Compound, System, Theory, Remark, Result
β-Si3N4(0001) surface with 6.0 NH2 and 6.0 NH groups per nm², surface N atom (bonded to H and 2 Si; donating an H bond to N; 1.5 Å below the surface's top heavy atom; one of 9 alike), r2SCAN+rVV10, -, bond distance R(N–H) 1.02 Å; bond distance R(N–Si) 1.71 Å; H···N hydrogen-bond length (as donor) 2.24 Å
a-SiO2 (4.1 OH/nm²), "N atom (in a molecule with no bond to the surface; bonded to H and 2 C) of intact adsorbed pyrrole, at a coverage of 0.69/nm²", r2SCAN+rVV10, "one small patch, and a learned potential made the glass; the surface is metastable, as it has a lower form", "bond distance R(N–H) 1.01 Å; bond distance R(N–C) 1.36 Å; height along the surface normal, measured from the adsorbate-free slab's topmost heavy atom -0.8 Å"